I adatom on Ru(0001) already carrying 5.9 Cl atoms/nm², slab cell with a surface area of 1.02 nm² / rev-vdW-DF2 / shortest bond from adsorbate I to surface Ru 2.73 Å